Computed values

Compound, Case, Functional, Remark, NQCC C_Q for ¹⁷O [MHz], Electric field gradient asymmetry parameter
low-density non-crystalline InGaZnO₄ (mass density 5.53 g/cm³), "O atom (bonded to 1 In, 1 Ga and 1 Zn; 3.03 Å from the defect) at an O vacancy holding two H (charge 0; as two H on metals; the missing O was bonded to 1 In, 1 Ga and 1 Zn; nearest metals Zn at 2.6 Å, In at 2.6 Å, Ga at 2.7 Å, Zn at 2.9 Å and Zn at 3.2 Å)", r²SCAN, such values missed their lab check; a learned potential made the glass, 5.25, 0.55